DFT results

r²SCAN run on additional tantalum atom in the amorphous Zr41Si11N48 matrix, relaxed from the largest voids, mean over sites (remark: not checked against measurements; a learned potential made the glass; the glass settled further at some sites) finished: E_sol vs. bulk Ta = 0.55 eV
optB86b-vdW on r2SCAN geometries run on vanadium mononitride (VN) (space group P-6m2, hexagonal), Pd_{N} (remark: not checked against measurements) finished: solution energy of Pd relative to bulk Pd and N2 = 9.75 eV
r²SCAN run on an extra Ag atom in amorphous HfSiO4, charge +2, Fermi level at mid-gap, mean over cells' lowest sites (remark: not checked against measurements; a learned potential made the glass) finished: E_sol vs. bulk Ag = 2.97 eV, solution energy relative to a free Ag atom = 0.10 eV
r²SCAN run on TiSi2 (space group Cmcm), Sn on Ti's site (remark: not checked against measurements) finished: defect formation energy of dissolved Sn, chemical potentials fixed by bulk Sn and bulk Ti = 6.49 eV
r²SCAN run on niobium disilicide (NbSi2) (space group P6_222, hexagonal), Li_{Si} (remark: not checked against measurements) finished: defect formation energy of dissolved Li, chemical potentials fixed by bulk Li and bulk Si = 1.17 eV
RPBE on r2SCAN geometries run on additional bismuth atom in the amorphous TiB2 matrix, relaxed from the largest voids, mean over sites (remark: not checked against measurements; a learned potential made the glass; the glass settled further at some sites; an estimate, as the glass settled further at some sites) finished: E_sol vs. bulk Bi = 2.77 eV
r²SCAN run on V2N (space group P-31m), Mn on N's site, the lowest of the inequivalent sites (remark: not checked against measurements) finished: solution energy of Mn relative to bulk Mn and N2 = 6.19 eV
r²SCAN run on ruthenium aluminide (RuAl) (space group Pm-3m, cubic), Ga_{Al} (remark: not checked against measurements) finished: defect formation energy of dissolved Ga, chemical potentials fixed by bulk Ga and bulk Al = 0.72 eV